Calculated properties

compound; system; method; remark; result
amorphous InZnO_x (In/Zn = 1/1); O atom (bonded to 4 Zn at 1.88 to 1.99 Å), melt-quench model no. 3, without defects; HSE06 on r²SCAN geometries; "such values missed their lab check; a learned potential made the glass"; ¹⁷O quadrupole coupling C_Q (eQV_zz/h) 1.68 MHz
In2O3 (amorphous); "O atom (bonded to 4 In; 3.25 Å from the defect) at an O vacancy holding two H (charge 0; as two H on metals; the missing O was bonded to 4 In; nearest metals In at 2.0 Å, In at 2.2 Å, In at 2.3 Å, In at 2.6 Å and In at 3.7 Å)"; HSE06 on r²SCAN geometries; "such values missed their lab check; a learned potential made the glass; the sign means little, as η is near 1"; ¹⁷O quadrupole coupling C_Q (eQV_zz/h) -2.06 MHz
amorphous In-Ga-Zn oxide (In:Ga:Zn = 5:1:6); "O atom (bonded to 1 In, 1 Ga and 1 Zn; 3.07 Å from the defect) at an O vacancy (charge 0; the missing O was bonded to 1 In, 1 Ga and 2 Zn; nearest metals Ga at 1.7 Å, In at 1.8 Å, Zn at 1.9 Å, Zn at 2.8 Å and Zn at 2.9 Å)"; HSE06 on r²SCAN geometries; "such values missed their lab check; a learned potential made the glass"; ¹⁷O quadrupole coupling C_Q (eQV_zz/h) 4.71 MHz
amorphous mixed oxide of indium, gallium and zinc in the atomic proportions 4:2:3; "O atom (bonded to 2 Ga and 1 Zn; 2.87 Å from the defect) at an O vacancy holding one H (charge +1; as H on metal; the missing O was bonded to 2 In and 1 Ga; nearest metals Ga at 1.6 Å, In at 2.1 Å, In at 2.9 Å, In at 3.1 Å and Ga at 3.2 Å)"; LAK on r²SCAN geometries; "such values missed their lab check; a learned potential made the glass"; ¹⁷O quadrupole coupling C_Q (eQV_zz/h) 4.30 MHz
amorphous mixed oxide of indium, gallium and zinc in the atomic proportions 2:1:1; "O atom (bonded to 2 In and 1 Ga; 2.95 Å from the defect) at an O vacancy (charge 0; the missing O was bonded to 2 Ga and 1 Zn; nearest metals Ga at 1.4 Å, Ga at 1.5 Å, Zn at 2.1 Å, Ga at 2.8 Å and Ga at 3.7 Å)"; r2SCAN meta-GGA; "such values missed their lab check; a learned potential made the glass"; "¹⁷O quadrupole coupling C_Q (eQV_zz/h) 4.92 MHz; asymmetry parameter η of the electric field gradient tensor 0.09"
low-density amorphous InGaZnO4 (5.53 g/cm³); "O atom (bonded to 1 In, 1 Ga and 1 Zn; to 1 In, 1 Ga and 2 Zn without the defect; 2.65 Å from the defect) at interstitial H (charge +1; as a hydroxyl; nearest metals Zn at 2.5 Å, In at 2.6 Å, Zn at 2.6 Å, Ga at 2.7 Å and Zn at 2.9 Å)"; r2SCAN meta-GGA; "such values missed their lab check; a learned potential made the glass; the structure isn't a minimum in HSE06; includes a lasting rearrangement of the glass"; "¹⁷O quadrupole coupling C_Q (eQV_zz/h) 5.36 MHz; asymmetry parameter η of the electric field gradient tensor 0.48"
amorphous In-Ga-Zn oxide (In:Ga:Zn = 1:3:2); O atom (bonded to 2 Ga and 2 Zn at 1.89 to 2.25 Å), defect-free, quenched sample 4; r2SCAN meta-GGA; "such values missed their lab check; a learned potential made the glass"; "¹⁷O quadrupole coupling C_Q (eQV_zz/h) -2.40 MHz; asymmetry parameter η of the electric field gradient tensor 0.40"
amorphous InGaO_x (In/Ga = 3/1); "O atom (neighbours Ga at 1.81 Å (which has 4 O), In at 2.06 Å (5 O), In at 2.37 Å (6 O); 2.35 Å from the defect) at interstitial H (charge -1; as H on metal; nearest metals In at 1.8 Å, In at 2.0 Å, Ga at 2.8 Å, In at 3.0 Å and Ga at 3.1 Å)"; HSE06 on r²SCAN geometries; "such values missed their lab check; a learned potential made the glass; usually not the lowest form at this charge"; "¹⁷O quadrupole coupling C_Q (eQV_zz/h) 5.03 MHz; asymmetry parameter η of the electric field gradient tensor 0.72"
amorphous InZnO_x (In/Zn = 2/1); "O atom (bonded to 4 In; to 3 In without the defect; 3.81 Å from the defect) at an O vacancy (charge +2; the missing O was bonded to 4 In; nearest metals In at 2.0 Å, In at 2.1 Å, In at 2.3 Å, In at 2.6 Å and In at 3.4 Å)"; HSE06 on r²SCAN geometries; "such values missed their lab check; a learned potential made the glass"; ¹⁷O quadrupole coupling C_Q (eQV_zz/h) 1.48 MHz
amorphous mixed oxide of indium, gallium and zinc in the atomic proportions 3:1:1; "O atom (bonded to 1 In, 1 Ga and 1 Zn; to 1 In and 2 Ga without the defect; 3.77 Å from the defect) at interstitial H (charge -1; as a hydroxyl; nearest metals Zn at 2.5 Å, Ga at 2.5 Å, Zn at 2.5 Å, In at 2.6 Å and In at 2.8 Å)"; HSE06 on r²SCAN geometries; "such values missed their lab check; a learned potential made the glass; it may ionize in a larger cell; metals trap two of the electrons, and in HSE06 such forms are almost never as stable as charge +1; includes a lasting rearrangement of the glass; the sign means little, as η is near 1"; ¹⁷O quadrupole coupling C_Q (eQV_zz/h) -4.24 MHz
amorphous InZnO_x (In/Zn = 1/2); "O atom (bonded to 1 In and 3 Zn; 3.92 Å from the defect) at an O vacancy (charge 0; the missing O was bonded to 2 In and 2 Zn; nearest metals In at 1.5 Å, Zn at 1.9 Å, In at 2.6 Å, Zn at 3.0 Å and Zn at 3.0 Å)"; LAK on r²SCAN geometries; "such values missed their lab check; a learned potential made the glass"; ¹⁷O quadrupole coupling C_Q (eQV_zz/h) -2.76 MHz
amorphous mixed oxide of indium, gallium and zinc in the atomic proportions 1:1:2; "O atom (bonded to 2 In and 2 Zn; 3.03 Å from the defect) at an O vacancy (charge +2; the missing O was bonded to 1 In, 1 Ga and 2 Zn; nearest metals Zn at 1.8 Å, In at 2.3 Å, Zn at 2.5 Å, Zn at 3.0 Å and Ga at 3.1 Å)"; HSE06 on r²SCAN geometries; "such values missed their lab check; a learned potential made the glass; includes a lasting rearrangement of the glass; the sign means little, as η is near 1"; ¹⁷O quadrupole coupling C_Q (eQV_zz/h) 2.79 MHz
amorphous In-Ga-Zn oxide (In:Ga:Zn = 1:3:6); "O atom (neighbours Ga at 1.84 Å (which has 3 O), Ga at 1.87 Å (4 O), Zn at 1.97 Å (5 O); 2.88 Å from the defect) at an O vacancy holding two H (charge 0; as two H on metals; the missing O was bonded to 1 In, 1 Ga and 1 Zn; nearest metals Ga at 2.2 Å, Zn at 2.2 Å, In at 2.3 Å, Zn at 3.3 Å and Zn at 3.5 Å)"; r2SCAN meta-GGA; "such values missed their lab check; a learned potential made the glass"; "¹⁷O quadrupole coupling C_Q (eQV_zz/h) 4.43 MHz; asymmetry parameter η of the electric field gradient tensor 0.57"
amorphous mixed oxide of indium, gallium and zinc in the atomic proportions 4:1:1; O atom (bonded to 2 In and 1 Zn at 1.94 to 2.07 Å), melt-quench model no. 1, without defects; LAK on r²SCAN geometries; "such values missed their lab check; a learned potential made the glass"; ¹⁷O quadrupole coupling C_Q (eQV_zz/h) 1.61 MHz
amorphous GaZnO_x (Ga/Zn = 2/1); "O atom (bonded to 2 Ga and 1 Zn; to 1 Ga and 2 Zn without the defect; 3.31 Å from the defect) at interstitial H (charge -1; as a hydroxyl; nearest metals Zn at 2.4 Å, Zn at 2.5 Å, Zn at 2.6 Å, Zn at 2.8 Å and Ga at 2.8 Å)"; LAK on r²SCAN geometries; "such values missed their lab check; a learned potential made the glass; metals trap two of the electrons, and in HSE06 such forms are almost never as stable as charge +1; includes a lasting rearrangement of the glass"; ¹⁷O quadrupole coupling C_Q (eQV_zz/h) 4.70 MHz
amorphous GaZnO_x (Ga/Zn = 5/1); "O atom (bonded to 3 Ga; 2.56 Å from the defect) at interstitial H (charge -1; as H on metal; nearest metals Ga at 1.7 Å, Ga at 2.0 Å, Ga at 2.2 Å, Ga at 2.7 Å and Ga at 2.9 Å)"; HSE06 on r²SCAN geometries; "such values missed their lab check; a learned potential made the glass; usually not the lowest form at this charge"; ¹⁷O quadrupole coupling C_Q (eQV_zz/h) 6.54 MHz
amorphous mixed oxide of indium, gallium and zinc in the atomic proportions 3:1:2; O atom (bonded to 1 In and 2 Zn at 1.93 to 2.05 Å), melt-quench model no. 6, without defects; r²SCAN with semicore states; "such values missed their lab check; a learned potential made the glass"; ¹⁷O quadrupole coupling C_Q (eQV_zz/h) 2.94 MHz
amorphous Ga-Zn oxide (Ga:Zn = 1:2); "O atom (bonded to 3 Ga; 2.58 Å from the defect) at an O vacancy (charge 0; the missing O was bonded to 1 Ga and 2 Zn; nearest metals Ga at 1.5 Å, Zn at 1.6 Å, Zn at 2.0 Å, Ga at 3.1 Å and Zn at 3.6 Å)"; LAK on r²SCAN geometries; "such values missed their lab check; a learned potential made the glass"; ¹⁷O quadrupole coupling C_Q (eQV_zz/h) 4.19 MHz
amorphous InZnO_x (In/Zn = 1/3); "O atom (bonded to 1 In and 3 Zn; to 1 In and 4 Zn without the defect; 3.79 Å from the defect) at interstitial H (charge -1; as a hydroxyl; nearest metals In at 2.4 Å, Zn at 2.5 Å, Zn at 2.6 Å, Zn at 2.8 Å and Zn at 2.9 Å)"; r2SCAN meta-GGA; "such values missed their lab check; a learned potential made the glass; it may ionize in a larger cell; metals trap two of the electrons, and in HSE06 such forms are almost never as stable as charge +1; includes a lasting rearrangement of the glass"; "¹⁷O quadrupole coupling C_Q (eQV_zz/h) 1.96 MHz; asymmetry parameter η of the electric field gradient tensor 0.41"
amorphous mixed oxide of indium, gallium and zinc in the atomic proportions 1:1:4; "O atom (bonded to 4 Zn; 2.82 Å from the defect) at an O vacancy holding one H (charge -1; as H on metal; the missing O was bonded to 4 Zn; nearest metals Zn at 1.1 Å, Zn at 1.6 Å, Zn at 2.2 Å, Zn at 3.2 Å and Zn at 3.3 Å)"; HSE06 on r²SCAN geometries; "such values missed their lab check; a learned potential made the glass; metals trap two of the electrons, and in HSE06 such forms are almost never as stable as charge +1; includes a lasting rearrangement of the glass; the sign means little, as η is near 1"; ¹⁷O quadrupole coupling C_Q (eQV_zz/h) 0.89 MHz